Calculated properties

| formula | space group | case | functional | remark | result |
|---|---|---|---|---|---|
| monoclinic In2GaAs3 | Pm | - | LDA | doubtful: the k-points may have missed a band edge, or a crossing of bands | computed gap between filled and empty levels 0.048 eV |
| α-PbO2-type GeO2 | Pbcn | B substituting for Ge, 1 in 8 | HISS | - | computed gap between filled and empty levels 2.905 eV; net spin moment of the cell 1 μB; largest spin moment on one atom 0.722 μB |
| tetragonal Cu2ZnGeTe4 | I-4 | W substitutional on Cu (site 2 of 2), 1 in every 8 substituted | HSE06 | doubtful: the moment doesn't fit the electron count, so bands are partly filled on this k-mesh | computed gap between filled and empty levels 0.000 eV; net spin moment of the cell 1.752 μB; largest spin moment on one atom 1.374 μB |
| triclinic ordered CuIn0.75Al0.25Se2 | P1 | Zn substitutional on In (site 1 of 3), 1 in every 6 substituted | LDA | - | computed gap between filled and empty levels 0.000 eV |
| rhombohedral ordered Ge0.125Si0.875 | R3m | neutral Si vacancy (site 7 of 14), supercell size: 48 atoms | HSE06 | - | computed gap between filled and empty levels 0.000 eV |
| monoclinic ordered AlAs0.5Sb0.5 | Pm | neutral interstitial Al, supercell size: 24 atoms | HSE06 | - | computed gap between filled and empty levels 0.000 eV |
| chalcopyrite CuInS2 | I-42d | Ca substituting for Cu, 1 in 8 | LDA | - | computed gap between filled and empty levels 0.000 eV |
| rhombohedral CdRhF6 | R-3 | neutral F vacancy, supercell size: 32 atoms | HSE06 | - | computed gap between filled and empty levels 0.610 eV; net spin moment of the cell 3 μB; largest spin moment on one atom 0.691 μB |
| ZrPdAs | P63/mmc | neutral Zr vacancy (site 2 of 2), 36-atom cell | PBEsol | - | computed gap between filled and empty levels 0.000 eV |
| monoclinic Ni3Se4O10Cl2 | C2/m | Fe substitutional on Ni (site 1 of 2), 11.1% Fe doping | PBEsol | not the ground state | computed gap between filled and empty levels 0.055 eV |
| trigonal ordered In0.5Ga0.5S0.75Te0.25 | P3m1 | neutral Ga-on-Te antisite defect, supercell size: 32 atoms | LDA | doubtful: the moment doesn't fit the electron count, so bands are partly filled on this k-mesh | computed gap between filled and empty levels 0.000 eV |
| stannite Cu2CdSnTe4 | - | Ir substitutional on Cd, 1 in every 4 substituted | EV93 | doubtful: the moment doesn't fit the electron count, so bands are partly filled on this k-mesh | computed gap between filled and empty levels 0.000 eV |